{"formula": "TaWSSe3", "sg": "P3m1, No. 156", "case": "uniaxial strain ε = -2% along [11-20]", "xc": "PBE+D3(BJ)", "average strain perpendicular to the loading direction [%]": 0.349}
{"formula": "Ga4TeSe2S", "sg": "P3m1, No. 156", "xc": "PBE+D3(BJ)", "single-crystal elastic constant C13 [GPa]": 11.75, "single-crystal elastic constant C33 [GPa]": 35.69, "single-crystal elastic constant C44 [GPa]": 11.64}
{"formula": "Pt2Ir2SiGe3", "sg": "Pm, No. 6", "xc": "revTPSS", "atomic volume [Å3/atom]": 15.4}
{"formula": "HfTiZr2S8", "sg": "C222, No. 21", "case": "-1.5% equibiaxial strain in (100)", "xc": "GFN1-xTB (tight binding)", "remark": "doubtful", "electron effective mass m* [mₑ]": 5.10}
{"formula": "Co2ZrSi2", "sg": "I4/mmm, No. 139", "case": "+3% (001) biaxial strain, out-of-plane dimension fixed", "xc": "GGA-PBEsol", "average distance from each atom to its closest neighbor [Å]": 2.394, "shortest Co–neighbor distance in the first coordination shell [Å]": 2.256, "first-shell Co bond distance (max.) [Å]": 2.256}
{"formula": "MgMnZnN3", "sg": "Cc", "case": "spins ferromagnetic", "xc": "GGA-PBE", "DOS near E_F (about ±0.4 eV) [states/eV per atom]": 0.226, "electron spin polarization in an energy window around E_F [%]": 15.84, "maximum local spin moment [μ_B]": 1.499}
{"formula": "Li3InGa2S6", "case": "atomically thin sheet", "xc": "HSE", "ionisation energy [eV]": 7.66}
{"formula": "gupeiite (triiron silicide)", "xc": "PET-OMat-S (machine-learned potential)", "remark": "without LO-TO splitting", "top zone-centre optical mode [cm^-1]": 337}
{"formula": "Sc3YIn2B3N9", "sg": "P31m", "xc": "SevenNet-0 (machine-learned potential)", "softest optical mode frequency at q = 0 (negative if unstable) [cm^-1]": -313.7}
{"formula": "Li8VO6", "sg": "R-3, No. 148", "case": "under 9 GPa", "xc": "GGA-PBEsol", "magnetization M [Bohr magnetons per atom]": 0.07}
{"formula": "Ti3Cu2Al", "sg": "Pmmn, No. 59", "xc": "EAM (force field)", "remark": "doubtful: it relaxed to a cell whose proportions differ from the given one's by over 8%", "atomic volume [Å3/atom]": 15.6}
{"formula": "InGa2AlO6", "sg": "Cm, No. 8", "case": "+1% equibiaxial strain in (010)", "xc": "GGA-PBE", "atomic volume [Å3/atom]": 11.8}
{"formula": "ordered Hf0.5Ti0.5O2", "sg": "I-4m2, No. 119", "xc": "r²SCAN", "electron effective mass m* [mₑ]": 0.84}
{"formula": "TaNbVN3", "sg": "P-6m2, No. 187", "case": "P-6m2 ordering, 14% unlike pairs", "xc": "RPBE", "DOS near E_F (about ±0.4 eV) [states/eV per atom]": 0.146}
{"formula": "yttrium orthoaluminate", "sg": "R32, No. 155", "case": "uniaxial strain ε = +1.2% along [1-100]", "xc": "r²SCAN", "remark": "doubtful", "hole conductivity effective mass (directional harmonic mean) [mₑ]": 1.703}
{"formula": "zirconium diselenide", "sg": "P42/nmc, No. 137", "measured": "ZrSe2 (hexagonal, P-3m1): density 5.48 g/cm³", "xc": "GGA-PBEsol", "unit-cell edge length a [Å]": 4.595, "c [Å]": 6.618, "mass density [g cm⁻³]": 5.923, "average distance from each atom to its closest neighbor [Å]": 2.674}
{"formula": "hexagonal germanium dioxide", "measured": "band gap 6.6 eV (hexagonal, quartz type)", "xc": "rSCAN", "theoretical lowest direct bandgap [eV]": 3.894}
{"formula": "Au2PbPSb", "sg": "Amm2, No. 38", "case": "+4.5% equibiaxial strain in (001)", "xc": "GGA-PBE", "theoretical band gap [eV]": 0.00}
{"formula": "CuInF4", "sg": "Cmmm", "case": "+1.8% shear strain between [010] and [100]", "xc": "GGA-PBE", "maximum local spin moment [μ_B]": 0.148, "E(ε) − E(0) [meV atom⁻¹]": 0.099, "shearing stress (τ) [GPa]": 0.109}
{"formula": "CaZn3O4", "sg": "I-42m, No. 121", "case": "uniaxial strain ε = -0.5% along [100]", "xc": "GGA-PBEsol", "theoretical lowest direct bandgap [eV]": 1.460}
{"formula": "Cu4CoO3", "sg": "Ima2, No. 46", "xc": "PBE+U", "atomic volume [Å3/atom]": 13.6}
{"formula": "HfTa2C2Si", "sg": "P-3m1, No. 164", "xc": "GGA-PBEsol", "atomic volume [Å3/atom]": 13.3}
{"formula": "InB5N3P3", "sg": "P-6m2, No. 187", "xc": "PET-OMat-S (machine-learned potential)", "remark": "doubtful: it includes the strain energy of another functional's geometry", "E_f [eV per atom]": 0.52}
{"formula": "ordered Ge0.875Si0.125", "sg": "Cmm2, No. 35", "case": "-1% equibiaxial strain in (001)", "xc": "PET-OMat-S (machine-learned potential)", "atomic volume [Å3/atom]": 23.0}